First-principles data

trigonal BaSi2 (P-3m1) by r²SCAN => interband ε_2 at 3 eV 12, interband ε_2 at 5 eV 10
Zr5Sn (P-62m) by r²SCAN => interband ε_2 at 0.5 eV 48, interband ε_2 at 0.75 eV 50, interband ε_2 at 1 eV 48, interband ε_2 at 1.25 eV 40, interband ε_2 at 1.5 eV 31, interband ε_2 at 2 eV 28
Y3Sc5S8 (R-3m) by r²SCAN => interband ε_2 at 3 eV 1.2, interband ε_2 at 5 eV 4.3
Sr2PtAg (Amm2) by r²SCAN => interband ε_2 at 3 eV 7.3, interband ε_2 at 5 eV 3.0
Sr2Cu4Sb3As (P-4m2) by r²SCAN => interband ε_2 at 0.5 eV 58, interband ε_2 at 0.75 eV 27, interband ε_2 at 1 eV 13, interband ε_2 at 1.25 eV 6.8, interband ε_2 at 1.5 eV 4.7, interband ε_2 at 2 eV 5.0
Ru6Al5As (Immm) by r²SCAN => interband ε_2 at 0.5 eV 45, interband ε_2 at 0.75 eV 15, interband ε_2 at 1 eV 6.2, interband ε_2 at 1.25 eV 3.6, interband ε_2 at 1.5 eV 2.7, interband ε_2 at 2 eV 5.1
La6AsP3S2 (C2/m) by r2SCAN+rVV10 => interband ε_2 at 3 eV 5.8, interband ε_2 at 5 eV 7.5
Au3Ge2Sb2 (C2/m) by r²SCAN => interband ε_2 at 3 eV 13, interband ε_2 at 5 eV 6.1
Ru2AlSb (Fm-3m) by r²SCAN => interband ε_2 at 3 eV 14, interband ε_2 at 5 eV 6.2
Sc3GaTe2 (C2/m) by r²SCAN => interband ε_2 at 3 eV 11, interband ε_2 at 5 eV 8.1
Zr4PtC2 (Cmcm) by r²SCAN => interband ε_2 at 3 eV 12, interband ε_2 at 5 eV 11
ScCoSb (F-43m) by r²SCAN => interband ε_2 at 0.5 eV 43, interband ε_2 at 0.75 eV 14, interband ε_2 at 1 eV 7.3, interband ε_2 at 1.25 eV 8.8, interband ε_2 at 1.5 eV 4.6, interband ε_2 at 2 eV 12
Li5URh6 (Cmmm) by r²SCAN => interband ε_2 at 3 eV 17, interband ε_2 at 5 eV 7.2
CuAl (P-6m2) by r²SCAN => interband ε_2 at 3 eV 16, interband ε_2 at 5 eV 7.9
FeB2 (iron diboride) (Pmmn) by r²SCAN => interband ε_2 at 3 eV 17, interband ε_2 at 5 eV 11
YAu2Zn6 (P4/mmm) by r²SCAN => interband ε_2 at 3 eV 16, interband ε_2 at 5 eV 3.4
MoZn6 (Fm-3m) by r²SCAN => interband ε_2 at 0.5 eV 14, interband ε_2 at 0.75 eV 11, interband ε_2 at 1 eV 9.9, interband ε_2 at 1.25 eV 12, interband ε_2 at 1.5 eV 12, interband ε_2 at 2 eV 13
CaRuAs2 (P4/nmm) by r²SCAN => interband ε_2 at 3 eV 10, interband ε_2 at 5 eV 5.3
Y3Rh2IrZn3 (P-62m) by r²SCAN => interband ε_2 at 3 eV 14, interband ε_2 at 5 eV 6.9
Ni3In2S2 (R-3m) by r²SCAN => interband ε_2 at 3 eV 9.1, interband ε_2 at 5 eV 5.9
ZrFe4P2 (P42/mnm) by r²SCAN => interband ε_2 at 3 eV 14, interband ε_2 at 5 eV 9.1
Zr5Rh4Pd (P4/mmm) by r²SCAN => interband ε_2 at 0.5 eV 92, interband ε_2 at 0.75 eV 43, interband ε_2 at 1 eV 27, interband ε_2 at 1.25 eV 19, interband ε_2 at 1.5 eV 13, interband ε_2 at 2 eV 8.2
Sc2HfPd3 (Cmmm) by r²SCAN => interband ε_2 at 0.5 eV 33, interband ε_2 at 0.75 eV 35, interband ε_2 at 1 eV 20, interband ε_2 at 1.25 eV 15, interband ε_2 at 1.5 eV 9.6, interband ε_2 at 2 eV 6.3
Y2MgRh4Ga3 (P-4m2) by r²SCAN => interband ε_2 at 3 eV 12, interband ε_2 at 5 eV 5.6